* Hf5W3O19 [C2]: r2SCAN meta-GGA formation energy from the elements -3.10 eV atom⁻¹
* tetragonal SnIn₂HgS₆ [I4₁/amd]: r2SCAN meta-GGA formation energy from the elements -0.58 eV atom⁻¹
* tetragonal ZnBaGeO [P4/nmm]: r2SCAN+rVV10 formation energy from the elements -1.33 eV atom⁻¹
* tetragonal Bi₂Nb₁₃Cs [P4/nmm], treated as non-magnetic: r2SCAN+rVV10 formation energy from the elements -0.04 eV atom⁻¹
* orthorhombic nickel(II) stannate [Ibca]: HSE06 hybrid DFT formation energy from the elements -1.58 eV atom⁻¹
* hexagonal Fe₃Mn₃Si₂P [P-62m]: r2SCAN meta-GGA formation energy from the elements -0.43 eV atom⁻¹
* hexagonal Ga₂AuMg [P6₃mc], treated as non-magnetic: r2SCAN meta-GGA formation energy from the elements -0.18 eV atom⁻¹
* EuTcO3 [Pnma]: HSE06 hybrid DFT formation energy from the elements -2.25 eV atom⁻¹
* monoclinic SnPb₇Cs₈O₁₂ [Pm]: HSE06 hybrid DFT formation energy from the elements -1.22 eV atom⁻¹
* monoclinic NbTeI [C2/m]: r2SCAN+D4 formation energy from the elements -0.61 eV atom⁻¹
* hexagonal Ni2In [P63/mmc]: r2SCAN meta-GGA formation energy from the elements 0.00 eV atom⁻¹
* cubic Cu₇Pt₁₂Pd₁₂Os [Pm-3m]: revTPSS formation energy from the elements -0.06 eV atom⁻¹